individual Ir adatom at the Co(0001) B-step with triangular microfacets / RPBE (remark: the adatom is metastable, as it's lower once it enters or rearranges the surface) / distance to the nearest Co atom (at the step's foot): 2.47 Å / Bader charge (at the step's foot): -0.56 e / magnitude of its Hirshfeld spin moment (at the step's foot): 1.23 μB